α-Al₂O₃, pair made of zinc incorporated on the aluminum sublattice and the hydrogen interstitial (Zn_Al–Hᵢ), charge -1, spin 1/2, about C3 symmetry, nucleus: O with 3 Al at 1.81 to 1.91 Å and 1 Zn at 1.99 Å, 2.11 Å from the atom with the most spin, mean of 3 alike by DD-PBE0 on HSE06 geometries (remark: this charge is never the stable one) => a_iso(¹⁷O) -42.5 MHz, anisotropic ¹⁷O hyperfine coupling constant b (A∥ = a + 2b) -10.3 MHz, eQV_zz/h at the ¹⁷O nucleus 2.05 MHz, Voronoi spin population of the atom 0.055 electrons
m-HfO₂, pair made of sulfur incorporated on the oxygen sublattice and titanium incorporated on the hafnium sublattice (S_O–Ti_Hf), charge -1, spin 1/2, on the O site with 3 Hf at a mean 2.08 Å, about C1 symmetry, nucleus: O with 1 Ti at 2.02 Å and 3 Hf at 2.10 to 2.20 Å, 2.02 Å from the atom with the most spin by PBEsol on HSE06 geometries => a_iso(¹⁷O) 3.01 MHz, anisotropic ¹⁷O hyperfine coupling constant b (A∥ = a + 2b) -2.74 MHz, Voronoi spin population of the atom 0.027 electrons
monoclinic ZrO2 in P21/c, Ge on Zr's site next to Ta on Zr's site, charge 0, spin 1/2, about C1 symmetry, nucleus: O with 3 Zr at 2.10 to 2.22 Å, 2.42 Å from the atom with the most spin by r2SCAN on HSE06 geometries (remark: this charge is never the stable one; in a test radical the isotropic part was over 25% off the all-electron value) => a_iso(¹⁷O) -41.2 MHz, anisotropic ¹⁷O hyperfine coupling constant b (A∥ = a + 2b) -8.85 MHz
HfZrO4 in Pc, Al on Zr's site next to La on Zr's site, polar orthorhombic phase, Hf and Zr in alternate (001) planes, charge -1, spin 1/2, about C1 symmetry, nucleus: O with 2 Zr at 2.06 to 2.15 Å and 1 Hf at 2.13 Å, 2.65 Å from the atom with the most spin by PBEsol on HSE06 geometries (remark: this charge is never the stable one) => a_iso(¹⁷O) -4.58 MHz, anisotropic ¹⁷O hyperfine coupling constant b (A∥ = a + 2b) -8.66 MHz, eQV_zz/h at the ¹⁷O nucleus 1.16 MHz, Voronoi spin population of the atom 0.055 electrons